Computed values

formula & space group & functional & result \\
\hline
Li$_3$RhPd & R$\bar{3}$m & r2SCAN & density 5.61 g/cm3; E$_{hull}$ (compound itself excluded from the hull) 27 meV atom⁻¹; cohesive energy 3.10 eV atom⁻¹; Fermi-level density of states 0.36 per eV per atom \\
YRhGeH$_2$ & P6$_3$/mmc & r2SCAN & density 6.94 g/cm3; E$_{hull}$ (compound itself excluded from the hull) 35 meV atom⁻¹; cohesive energy 4.36 eV atom⁻¹; Fermi-level density of states 0.48 per eV per atom \\
MgScAlO$_4$ & R3m & r2SCAN & average volume per atom 10.8 Å³ per atom \\
NiIrBe$_3$ & I4mm & r2SCAN & density 9.66 g/cm3; cohesive energy 5.10 eV atom⁻¹; Fermi-level density of states 0.298 per eV per atom \\
Re$_2$O$_5$(OH) & Amm2 & r2SCAN & magnetic moment 0.00 Bohr magnetons per atom \\
TiMo$_2$Al & Fm$\bar{3}$m & r2SCAN & formation energy 0.03 eV atom⁻¹ \\
LiZn$_2$ & I4/mmm & r2SCAN & formation energy -0.14 eV atom⁻¹ \\
Sc$_5$Zr$_3$In$_4$N$_4$ & P3m1 & r2SCAN & formation energy -1.31 eV atom⁻¹ \\